Simulation summary

At the optB88-vdW level, NbRe2 (I4/mmm) shows an elastic constant C33 of 452.1 GPa, an elastic constant C44 of 126.6 GPa, a Poisson's ratio (Hill average) of 0.317, a longitudinal speed of sound in a polycrystal of 5.354 km/s, a transverse speed of sound in a polycrystal of 2.769 km/s and an elastic Debye temperature of 365.7 K.
At the MACE-MPA-0 (machine-learned potential) level, VFe2Co (P4/mmm) (-1.5% uniaxial strain along [100]) shows an energy relative to the unstrained cell of 1.014 meV/atom and a uniaxial stress, positive in tension of -1.823 GPa.
At the PET-OMat-S (machine-learned potential) level, Zn2SeTe (P3m1) shows a shear modulus (Hill average) of 22.60 GPa, a Young's modulus (Hill average) of 58.37 GPa, an elastic constant C11 of 79.09 GPa, an elastic constant C12 of 35.69 GPa, an elastic constant C13 of 23.75 GPa and an elastic constant C33 of 94.64 GPa.
At the PET-OMat-S (machine-learned potential) level, Heusler FeCo2In (Fm-3m) (-1.5% biaxial strain in the (001) plane) shows an energy relative to the unstrained cell of 2.572 meV/atom and a mean in-plane stress, positive in tension of -2.014 GPa.